[r2SCAN shifted to the HSE06 gap] Y2ZnPdO6 (space group P21/c): refractive index at 589 nm at 49° to the c axis = 2.50, n(589 nm) at 14° from the a axis = 2.53, refractive index n along [010] at λ = 589 nm = 2.58
[r2SCAN+rVV10 shifted to the HSE06 gap] BaEuI2F2 (space group P4mm): refractive index perpendicular to the c axis at 589 nm = 1.92, real part of the refractive index for E ∥ c at 589 nm = 1.89
[r2SCAN+rVV10 shifted to the HSE06 gap] AuRhF6 (space group C2/m): n(589 nm) at 45° from the a axis = 0.15, refractive index at 589 nm at 39° to the c axis = 0.43, refractive index n along [010] at λ = 589 nm = 1.91
[r2SCAN+rVV10 shifted to the HSE06 gap] Sr3Ca3As4P2 (space group P-62m): refractive index perpendicular to the c axis at 589 nm = 2.82, real part of the refractive index for E ∥ c at 589 nm = 3.88
[r2SCAN+rVV10 shifted to the HSE06 gap] BaAu2SnSe4 (space group C2221): na(589 nm) = 3.70, refractive index n along [010] at λ = 589 nm = 3.28, real part of the refractive index for E ∥ c at 589 nm = 3.36
[r2SCAN shifted to the HSE06 gap] Rb2KPuO5 (space group Immm): na(589 nm) = 2.02, refractive index n along [010] at λ = 589 nm = 1.97, real part of the refractive index for E ∥ c at 589 nm = 1.99
[r2SCAN+rVV10 shifted to the HSE06 gap] Rb5PTe (space group P4/mmm): refractive index perpendicular to the c axis at 589 nm = 2.51, real part of the refractive index for E ∥ c at 589 nm = 2.64
[r2SCAN shifted to the HSE06 gap] Cu2MgSiSeS3 (space group Cm): refractive index n along [010] at λ = 589 nm = 2.54, n(589 nm) at 15° from the a axis = 2.56, refractive index at 589 nm at 52° to the c axis = 2.64
[r2SCAN shifted to the HSE06 gap] Bi3AsO7 (space group C2221): na(589 nm) = 2.48, refractive index n along [010] at λ = 589 nm = 2.53, real part of the refractive index for E ∥ c at 589 nm = 2.52
[r2SCAN+rVV10 shifted to the HSE06 gap] Ca2BrCl3 (space group C2/m): refractive index at 589 nm at 14° to the c axis = 1.70, refractive index n along [010] at λ = 589 nm = 1.74, n(589 nm) at 45° from the a axis = 1.74
[r2SCAN shifted to the HSE06 gap] SrGeO4H2 (space group I-42d): refractive index perpendicular to the c axis at 589 nm = 1.72, real part of the refractive index for E ∥ c at 589 nm = 1.68
[r2SCAN shifted to the HSE06 gap + SOC] CsTl2CaCl5 (space group Immm): na(589 nm) = 1.84, refractive index n along [010] at λ = 589 nm = 1.84, real part of the refractive index for E ∥ c at 589 nm = 1.90
[r2SCAN+rVV10 shifted to the HSE06 gap] C2H6K3O8P (space group P-1): index of refraction at 4° to the b-axis for a wavelength of 589 nm = 1.49, refractive index at 589 nm at 39° to the c axis = 1.52, n(589 nm) at 50° from the a axis = 1.56
[r2SCAN shifted to the HSE06 gap] TlGa2F9 (space group P321): refractive index perpendicular to the c axis at 589 nm = 1.54, real part of the refractive index for E ∥ c at 589 nm = 1.57
[r2SCAN+rVV10 shifted to the HSE06 gap] BaLaAuTe3 (space group P21/m): n(589 nm) at 7° from the a axis = 3.24, refractive index n along [010] at λ = 589 nm = 3.37, refractive index at 589 nm approximately along c* = 3.38
[r2SCAN shifted to the HSE06 gap] CdHF3 (space group P21/c): refractive index at 589 nm at 7° to the c axis = 1.50, refractive index n along [010] at λ = 589 nm = 1.53, RI at 589 nm (almost normal to the bc plane) = 1.57